First-principles data

Task: estimate the r2SCAN+rVV10 result for an AlY3(111) slab (space group Pm-3m) (10.9 Å film).
Answer: work function 3.57 eV

Q: What does HSE12s give for an AgCu5Zn4(101) slab (space group P4/mmm) (5.7 Å film) (remark: doubtful: it includes the strain energy of another functional's geometry)?
A: The surface energy is 1.23 J/m2.

Q: What does vdW-DF-cx give for an AuNaSe2(010) slab (space group P2_1/c) (4.2 Å film) (remark: doubtful: it includes the strain energy of another functional's geometry)?
A: The surface energy is 0.49 J/m2.

Q: What does OFR2 give for AlHf3Ru4 (space group Pmmm)?
A: The theoretical band gap is 0.00 eV.